DFT results

Calculations on Sc₂SeTe₂ (space group R3m) (-1.2% equibiaxial strain in (0001)) with r²SCAN+rVV10 yield a calculated Eg of 0.49 eV.
With DFT (r2SCAN), we obtain for strontium tin hafnium oxide (Sr₃SnHf₂O₉) (space group P4/mmm) (at a pressure of 1.5 GPa) a calculated Eg of 3.88 eV.
With HISS, we obtain for Ga₇P₂Bi₄Sb (space group R3m) a calculated Eg of 0.00 eV.
Calculations on Ga3AsTe3 (space group R3m) with HSEsol yield a calculated Eg of 0.00 eV.
Calculations on barium zinc oxide (Ba₃ZnO₄) (space group Amm2) with DD-r²SCANH yield a calculated Eg of 3.73 eV.
With hybrid DFT (HSE06), we obtain for strontium calcium niobium oxide (SrCaNb₂O₆) (space group Pmn2₁) a calculated Eg of 0.00 eV.
With DFT (r2SCAN), we obtain for TiFeNiZn (space group F-43m) a calculated Eg of 0.00 eV.
With rMGGAC, we obtain for AlSiSb (space group P3m1) (+3% equibiaxial strain in (11-20)) a calculated Eg of 0.55 eV.
Calculations on Nb₃Si₅C₈ (space group P3m1) with PBEsol+DMFT yield a calculated Eg of 0.00 eV.
With DFT (r2SCAN), we obtain for PbCdCu₂S₃Te (space group Cm) a calculated Eg of 0.00 eV.
With AM05, we obtain for iron cobalt nickel germanide (Fe₂CoNiGe₈) (space group Immm) (+0.8% equibiaxial strain in (010)) a calculated Eg of 0.00 eV.
With hybrid DFT (HSE06), we obtain for Ag2InSbSe4 (space group I-4m2) a calculated Eg of 0.00 eV.